Simulation summary

Crystal  Symmetry  Functional  Remark  Result
hafnium triiodide  P63/mcm  r²SCAN+rVV10//rev-vdW-DF2  not checked against measurements; has imaginary modes  harmonic-phonon reaction enthalpy for formation from solid Hf and I2 gas (298 K, 1 bar) -1.288 eV/atom
BiI3-type vanadium(III) bromide  -  RPBE//rev-vdW-DF2  not checked against measurements; open d shells are described poorly without a U  harmonic-phonon reaction enthalpy for formation from solid V and Br2 gas (298 K, 1 bar) -0.858 eV/atom
cobalt triphosphide skutterudite  -  RPBE//rev-vdW-DF2  not checked against measurements  heat of formation at 298 K from solid cobalt and black phosphorus, with harmonic phonons -0.492 eV/atom
cubic titanium trifluoride  -  RPBE//rev-vdW-DF2  not checked against measurements; open d shells are described poorly without a U  harmonic-phonon reaction enthalpy for formation from solid Ti and F2 gas (298 K, 1 bar) -3.236 eV/atom
Hf3P  P42/n  RPBE//rev-vdW-DF2  not checked against measurements  heat of formation at 298 K from solid hafnium and black phosphorus, with harmonic phonons -0.771 eV/atom
V5P3  P63/mcm  optB88-vdW//rev-vdW-DF2  not checked against measurements  heat of formation at 298 K from solid vanadium and black phosphorus, with harmonic phonons -0.738 eV/atom
Pt2Si3  P63/mmc  r²SCAN+rVV10//rev-vdW-DF2  has imaginary modes  harmonic formation enthalpy at 298 K -0.526 eV/atom
molybdenum oxytetrafluoride  P21/c  RPBE//rev-vdW-DF2  not checked against measurements; has imaginary modes  ΔfH at 298 K (harmonic) from Mo(s), O2(g) at 1 bar and F2(g) at 1 bar -2.362 eV/atom